r2SCAN+rVV10 gives Ga₂Te₂S [Cc] a mean phonon frequency (Ga) of 165 cm-1, a mean phonon frequency (Te) of 104 cm-1 and a mean phonon frequency (S) of 246 cm-1.
r2SCAN+U predicts that Ag₂CuFeF₇ [C2/c] has a mean phonon frequency (Ag) of 75 cm-1, a mean phonon frequency (Cu) of 208 cm-1, a mean phonon frequency (Fe) of 280 cm-1 and a mean phonon frequency (F) of 268 cm-1.